DFT results

* monoclinic Ga₂O₃, Mg replacing Ga (Mg_Ga), charge 0, spin 1/2, on the Ga site with 6 O at a mean 2.00 Å, about C1 symmetry, nucleus: O with 3 Ga at 1.84 to 1.96 Å, 3.05 Å from the atom with the most spin: HSE06 net p spin on the atom (in its PAW sphere) 0.019 electrons
* Mn substituting for Co at the Σ11 (113)[1-10] symmetric tilt grain boundary in fluorite CoSi₂, 2.13 solute atoms per nm²: r2SCAN + Landauer transport (remark: this method missed its lab check on pure metals' clean boundaries; the functionals differ widely on the added resistance; what a magnetic solute adds depends strongly on the functional; the functionals differ on the solute's moment; may not be converged) specific resistance of one spin channel alone (spin up) 4.08 fΩ m², specific resistance of one spin channel alone (spin down) 3.48 fΩ m²
* silicon atom adsorbed on the (100) surface of rhodium, 1.7 Si atoms/nm², most stable site: rev-vdW-DF2 largest displacement of a host atom 0.09 Å, strain energy of the host lattice 0.13 eV
* reaction Mo(PhMe)2* + O* → Mo(cyclo[C(CH2)CHCHCHCHCH])(PhMe)* + OH* on Mo(110): harmonic transition-state theory on RPBE//rev-vdW-DF2 log10 of the forward rate constant in s⁻¹ (200 °C, per site at unit coverages) -1.0, log10 of the forward rate constant in s⁻¹ (300 °C, per site at unit coverages) 1.3, log10 of the forward rate constant in s⁻¹ (400 °C, per site at unit coverages) 3.0, log10 of the backward rate constant in s⁻¹ (300 °C, per site at unit coverages) -6.5